Simulation summary

interstitial O near the interface of Al2O3 on GaN(0001), 3.8 Å into the amorphous Al2O3 from interface 1, the Ga face, (0001), of GaN against Al2O3, bonded to 2 Al + 1 O at charge 0, bonded to 3 Al at charge -2 / TASK (remark: one site in one model; the same calculation in HSE06 missed its lab check) / effective correlation energy U (negative for negative-U behavior), charge state -1 -0.48 eV